* amorphous Ga-Zn oxide (Ga:Zn = 5:1), Ga atom (bonded to 4 O; 3.96 Å from the defect) at interstitial H (charge +1; as a hydroxyl; nearest metals Ga at 2.3 Å, Zn at 2.3 Å, Ga at 2.6 Å, Ga at 2.7 Å and Ga at 2.8 Å): HSE06 on r2SCAN geometries (remark: such values missed their lab check; a learned potential made the glass; includes a lasting rearrangement of the glass) ⁷¹Ga quadrupole coupling constant (C_Q) 23.2 MHz
* non-crystalline Ga-Zn oxide of metal composition Ga:Zn = 2:1, Ga atom (bonded to 4 O at 1.82 to 1.87 Å), pristine structure from quench run 7: HSE06 on r2SCAN geometries (remark: such values missed their lab check; a learned potential made the glass) ⁷¹Ga quadrupole coupling constant (C_Q) -15.1 MHz